Computed values

Within LAK on r²SCAN geometries, an In atom (bonded to 5 O; to 7 O without the defect; 2.32 Å from the defect) at an O vacancy (charge 0; the missing O was bonded to 4 In; nearest metals In at 2.0 Å, In at 2.1 Å, In at 2.3 Å, In at 2.8 Å and In at 3.4 Å) in amorphous In2O3 (remark: such values missed their lab check, which had only other elements; a learned potential made the glass; the structure isn't a minimum in HSE06; it may ionize in a larger cell) is found to have a quadrupole coupling C_Q of ¹¹⁵In of -207 MHz.

Within LAK on r²SCAN geometries, an In atom (with a share of the trapped electrons; neighbours O at 2.08, 2.09 and 2.28 Å; nearest metal Zn at 2.60 Å; 2.93 Å from the defect) at interstitial H (charge -1; as a hydroxyl; nearest metals Zn at 2.4 Å, In at 2.8 Å, In at 2.9 Å, In at 3.0 Å and In at 3.1 Å) in amorphous In-Zn oxide (In:Zn = 2:1) (remark: such values missed their lab check, which had only other elements; a learned potential made the glass; metals trap two of the electrons, and in HSE06 such forms are almost never as stable as charge +1; the sign means little, as η is near 1) is found to have a quadrupole coupling C_Q of ¹¹⁵In of 359 MHz and a field-gradient asymmetry η of 0.91.

Within HSE06 on r²SCAN geometries, an In atom (bonded to 5 O; 3.65 Å from the defect) at an O vacancy (charge +2; the missing O was bonded to 2 In and 2 Ga; nearest metals Ga at 2.1 Å, In at 2.3 Å, Ga at 2.4 Å, In at 2.7 Å and Ga at 3.3 Å) in non-crystalline In–Ga–Zn oxide with [In]:[Ga]:[Zn] = 2:3:1 (remark: such values missed their lab check, which had only other elements; a learned potential made the glass) is found to have a quadrupole coupling C_Q of ¹¹⁵In of 276 MHz.

An In atom (bonded to 6 O at 2.11 to 2.19 Å) in amorphous indium zinc oxide with an atomic In:Zn ratio of 5:1 (defect-free quenched configuration #5) was studied in LAK on r²SCAN geometries (remark: such values missed their lab check, which had only other elements; a learned potential made the glass), where its quadrupole coupling C_Q of ¹¹⁵In equals 97 MHz.

An In atom (bonded to 5 O and 1 H; to 6 O without the defect; 1.91 Å from the defect) at an O vacancy holding two H (charge 0; as two H on metals; the missing O was bonded to 2 In and 2 Zn; nearest metals Zn at 1.8 Å, In at 2.2 Å, In at 2.4 Å, Zn at 2.6 Å and Ga at 3.3 Å) in amorphous In-Ga-Zn oxide (In:Ga:Zn = 1:1:2) was studied in HSE06 on r²SCAN geometries (remark: such values missed their lab check, which had only other elements; a learned potential made the glass), where its quadrupole coupling C_Q of ¹¹⁵In equals -199 MHz.

An In atom (bonded to 5 O; 3.17 Å from the defect) at interstitial H (charge -1; as H on metal; nearest metals In at 1.7 Å, Ga at 2.4 Å, Ga at 2.9 Å, In at 2.9 Å and In at 3.2 Å) in non-crystalline In–Ga–Zn oxide with [In]:[Ga]:[Zn] = 3:1:1 was studied in LAK on r²SCAN geometries (remark: such values missed their lab check, which had only other elements; a learned potential made the glass; usually not the lowest form at this charge), where its quadrupole coupling C_Q of ¹¹⁵In equals 166 MHz.

An In atom (with a share of the trapped electrons; neighbours O at 2.09, 2.22, 2.27 and 2.29 Å; nearest metal In at 2.86 Å; 2.52 Å from the defect) at interstitial H (charge -1; as a hydroxyl; nearest metals In at 2.5 Å, In at 2.6 Å, In at 2.8 Å, In at 3.0 Å and In at 3.3 Å) in amorphous indium gallium oxide with an atomic In:Ga ratio of 3:1 was studied in LAK on r²SCAN geometries (remark: such values missed their lab check, which had only other elements; a learned potential made the glass; it may ionize in a larger cell; metals trap two of the electrons, and in HSE06 such forms are almost never as stable as charge +1), where its quadrupole coupling C_Q of ¹¹⁵In equals -284 MHz and its field-gradient asymmetry η equals 0.52.

An In atom (bonded to 5 O at 2.06 to 2.47 Å) in non-crystalline In–Ga–Zn oxide with [In]:[Ga]:[Zn] = 4:1:1 (defect-free quenched configuration #6) was studied in r²SCAN with semicore states (remark: such values missed their lab check, which had only other elements; a learned potential made the glass), where its quadrupole coupling C_Q of ¹¹⁵In equals -215 MHz.

Within HSE06 on r²SCAN geometries, an In atom (with a share of the trapped electrons; neighbours O at 2.11, 2.13, 2.14, 2.16 and 2.46 Å; nearest metal In at 2.96 Å; 2.21 Å from the defect) at an O vacancy with one H 2.0 Å away (charge -1; as H on metal; the missing O was bonded to 3 In and 1 Ga; the metals nearest to the vacant site are Ga at 1.8 Å, In at 1.8 Å, In at 2.2 Å, In at 2.4 Å and Ga at 3.8 Å) in non-crystalline In–Ga–Zn oxide with [In]:[Ga]:[Zn] = 3:2:1 (remark: such values missed their lab check, which had only other elements; a learned potential made the glass; it may ionize in a larger cell; metals trap two of the electrons, and in HSE06 such forms are almost never as stable as charge +1) is found to have a quadrupole coupling C_Q of ¹¹⁵In of 159 MHz and a field-gradient asymmetry η of 0.74.

Within r2SCAN, an In atom (bonded to 4 O; 3.66 Å from the defect) at an O vacancy with one H 2.5 Å away (charge -1; as H on metal; the missing O was bonded to 1 In and 3 Zn; the metals nearest to the vacant site are Zn at 1.5 Å, Zn at 1.7 Å, In at 2.1 Å, Zn at 2.1 Å and Zn at 3.1 Å) in amorphous indium zinc oxide with an atomic In:Zn ratio of 1:3 (remark: such values missed their lab check, which had only other elements; a learned potential made the glass; it may ionize in a larger cell; metals trap two of the electrons, and in HSE06 such forms are almost never as stable as charge +1; the sign means little, as η is near 1) is found to have a quadrupole coupling C_Q of ¹¹⁵In of -158 MHz and a field-gradient asymmetry η of 0.92.

An In atom (bonded to 6 O; 3.80 Å from the defect) at an O vacancy holding one H (charge -1; as H on metal; the missing O was bonded to 3 In and 1 Zn; nearest metals Zn at 1.7 Å, In at 1.9 Å, In at 2.7 Å, Zn at 3.1 Å and In at 3.2 Å) in non-crystalline In–Ga–Zn oxide with [In]:[Ga]:[Zn] = 5:1:6 was studied in HSE06 on r²SCAN geometries (remark: such values missed their lab check, which had only other elements; a learned potential made the glass; metals trap two of the electrons, and in HSE06 such forms are almost never as stable as charge +1), where its quadrupole coupling C_Q of ¹¹⁵In equals 219 MHz.

An In atom (bonded to 6 O; 2.37 Å from the defect) at interstitial H (charge -1; as a hydroxyl; nearest metals In at 2.4 Å, In at 2.5 Å, In at 2.5 Å, In at 2.6 Å and Ga at 3.0 Å) in amorphous In-Ga oxide (In:Ga = 2:1) was studied in HSE06 on r²SCAN geometries (remark: such values missed their lab check, which had only other elements; a learned potential made the glass; metals trap two of the electrons, and in HSE06 such forms are almost never as stable as charge +1; includes a lasting rearrangement of the glass), where its quadrupole coupling C_Q of ¹¹⁵In equals -203 MHz.

An In atom (with a share of the trapped electrons; neighbours O at 2.08, 2.08, 2.32 and 2.36 Å; nearest metal In at 2.91 Å; 3.43 Å from the defect) at interstitial H (charge -1; as a hydroxyl; nearest metals Zn at 2.5 Å, Zn at 2.6 Å, Zn at 2.7 Å, Zn at 2.8 Å and Zn at 2.9 Å) in amorphous indium zinc oxide with an atomic In:Zn ratio of 1:2 was studied in HSE06 on r²SCAN geometries (remark: such values missed their lab check, which had only other elements; a learned potential made the glass; it may ionize in a larger cell; metals trap two of the electrons, and in HSE06 such forms are almost never as stable as charge +1; includes a lasting rearrangement of the glass), where its quadrupole coupling C_Q of ¹¹⁵In equals -342 MHz and its field-gradient asymmetry η equals 0.76.

An In atom (bonded to 5 O; 3.31 Å from the defect) at an O vacancy with one H 3.7 Å away (charge -1; as H on metal; the missing O was bonded to 1 In and 2 Ga; the metals nearest to the vacant site are In at 1.5 Å, In at 2.0 Å, In at 2.4 Å, In at 3.3 Å and Ga at 3.3 Å) in amorphous indium gallium oxide with an atomic In:Ga ratio of 1:1 was studied in r2SCAN (remark: such values missed their lab check, which had only other elements; a learned potential made the glass; it may ionize in a larger cell; metals trap two of the electrons, and in HSE06 such forms are almost never as stable as charge +1; the sign means little, as η is near 1), where its quadrupole coupling C_Q of ¹¹⁵In equals 92 MHz and its field-gradient asymmetry η equals 0.94.

Within LAK on r²SCAN geometries, an In atom (bonded to 5 O at 2.07 to 2.27 Å) in amorphous In-Ga-Zn oxide (In:Ga:Zn = 10:1:1) (defect-free, quenched sample 6) (remark: such values missed their lab check, which had only other elements; a learned potential made the glass; the sign means little, as η is near 1) is found to have a quadrupole coupling C_Q of ¹¹⁵In of -87 MHz.

Within r²SCAN with semicore states, an In atom (bonded to 6 O at 2.09 to 2.48 Å) in amorphous In-Zn oxide (In:Zn = 1:1) (defect-free, quenched sample 7) (remark: such values missed their lab check, which had only other elements; a learned potential made the glass) is found to have a quadrupole coupling C_Q of ¹¹⁵In of 273 MHz.